Simulation summary

r2SCAN, for the best-conducting or the mean polarisation run on As1 Pd2 [P-62m, hexagonal] (remark: above a zero of ε1 at 1.22 eV that is too damped to count) finished: ħω_p of the lowest plasmon (most conductive polarisation or polarisation average) = 16.61 eV
r2SCAN+rVV10, for the best-conducting or the mean polarisation run on Te2 Tl1 [I4/mmm, tetragonal] finished: ħω_p of the lowest plasmon (most conductive polarisation or polarisation average) = 2.90 eV
r2SCAN, for the best-conducting or the mean polarisation run on CaMgAl [P-62m] finished: ħω_p of the lowest plasmon (most conductive polarisation or polarisation average) = 11.52 eV
r2SCAN+rVV10, for the best-conducting or the mean polarisation run on Na1 Sn1 Sr1 [P6₃/mmc, hexagonal] finished: ħω_p of the lowest plasmon (most conductive polarisation or polarisation average) = 9.86 eV
PBEsol, for the best-conducting or the mean polarisation run on Ca1 Ga1 Zn1 [Imm2, orthorhombic], wavelength: 633, thickness: 10 finished: ħω_p of the lowest plasmon (most conductive polarisation or polarisation average) = 12.44 eV
r2SCAN, for the best-conducting or the mean polarisation run on In2 Mg1 Pd2 [P-3m1, trigonal] finished: ħω_p of the lowest plasmon (most conductive polarisation or polarisation average) = 12.18 eV
PBE, for the best-conducting or the mean polarisation run on B2 Mg₀.₅Hg₀.₅, wavelength: 633, thickness: 10 finished: ħω_p of the lowest plasmon (most conductive polarisation or polarisation average) = 8.60 eV
r2SCAN, for the best-conducting or the mean polarisation run on Na11Li2Bi [P4/mmm] finished: ħω_p of the lowest plasmon (most conductive polarisation or polarisation average) = 7.16 eV
r2SCAN, for the best-conducting or the mean polarisation run on B1 Be1 Pa1 W1 [P2₁2₁2₁, orthorhombic], wavelength: 633, thickness: 10 finished: ħω_p of the lowest plasmon (most conductive polarisation or polarisation average) = 17.84 eV
r2SCAN, for the best-conducting or the mean polarisation run on Ni3 Si4 Zn2 [P-3m1, trigonal] (remark: above a zero of ε1 at 2.09 eV that is too damped to count) finished: ħω_p of the lowest plasmon (most conductive polarisation or polarisation average) = 18.28 eV
PBEsol, for the best-conducting or the mean polarisation run on Al3 Ba1 Pd1 [I4mm, tetragonal], wavelength: 633, thickness: 10 finished: ħω_p of the lowest plasmon (most conductive polarisation or polarisation average) = 11.43 eV
r2SCAN, for the best-conducting or the mean polarisation run on Al5 Cu3 [F-43m, cubic] (remark: above a zero of ε1 at 2.10 eV that is too damped to count) finished: ħω_p of the lowest plasmon (most conductive polarisation or polarisation average) = 16.93 eV